{"formula": "Rb2GeBr4", "sg": "I4/mmm", "xc": "WC", "single-crystal elastic constant C33 [GPa]": 35.53, "single-crystal elastic constant C44 [GPa]": 3.59, "Poisson's ratio νH in the Hill approximation": 0.325, "longitudinal sound speed in the polycrystalline material [km s⁻¹]": 2.809, "speed of sound (shear waves, polycrystal) [km s⁻¹]": 1.430, "θD from the mean sound velocity [K]": 144.2}
{"formula": "Mn4HgGaC2", "sg": "P-6m2", "case": "spins ferromagnetic", "xc": "MN15-L", "electronic density of states near the Fermi level (within about 0.2 eV) [states/eV per atom]": 0.266, "spin polarisation in the vicinity of the Fermi level [%]": -2.05, "largest local spin magnetic moment μ_spin [μB]": 3.134}
{"formula": "SrAl2ZrO6", "sg": "R32", "xc": "r2SCAN", "electron band mass [mₑ]": 1.42}
{"formula": "Pt2AuAl", "sg": "P4/mmm", "xc": "PBEsol", "remark": "doubtful", "Fermi-surface average of vF [10⁵ m/s]": 10.06}
{"formula": "Mg4Pd3Cu", "sg": "Cmcm", "xc": "PET-MAD-S 1.6 (machine-learned potential)", "volume per atom [Å³/atom]": 15.6}
{"formula": "Ba2LaCoO6", "sg": "Fm-3m", "xc": "vdW-DF2", "electronic density of states near the Fermi level (within about 0.2 eV) [states/eV per atom]": 0.546, "spin polarisation in the vicinity of the Fermi level [%]": -99.71, "largest local spin magnetic moment μ_spin [μB]": 1.293}
{"formula": "stannite Cu2CdSiTe4", "sg": "I-42m", "case": "-3% biaxial strain in the (100) plane", "xc": "HSE06", "calculated energy band gap [eV]": 1.22}
{"formula": "Ga2AlPAs2", "sg": "P3m1", "case": "at 3 GPa", "xc": "r2SCAN", "a-axis lattice constant [angstrom]": 3.912, "length of lattice vector c [angstrom]": 19.18, "ρ_calc [g/cc]": 4.537, "average nearest-neighbor distance [angstrom]": 2.379, "average Ga-site bond length (4 nearest neighbors) [angstrom]": 2.396}
{"formula": "LaBaO2Br", "sg": "I4mm", "xc": "r2SCAN", "remark": "doubtful: two programs disagree under PBEsol", "average Ba-site bond length (4 nearest neighbors) [angstrom]": 2.549}
{"formula": "VSTe", "sg": "P2/m", "xc": "rVV10", "remark": "without LO-TO splitting", "highest optical phonon frequency at Γ [cm^-1]": 353}
{"formula": "CaFeIrGe2", "sg": "F222", "case": "F222 order", "xc": "EV93", "total magnetic moment per atom [μB per atom]": 0.41}
{"formula": "Sr2WTiO6", "sg": "C2/m", "case": "-0.8% uniaxial strain along [100]", "xc": "r2SCAN-L", "electronic density of states near the Fermi level (within about 0.2 eV) [states/eV per atom]": 0.288}